Simulation summary

PBEsol on HSE06 geometries run on bixbyite In2O3 (Ia-3), interstitial O, charge -1, spin 1/2, about C1 symmetry (remark: this charge is never the stable one) finished: total spin population on the In atoms = 0.00 electrons, total spin population on the O atoms = 1.00 electrons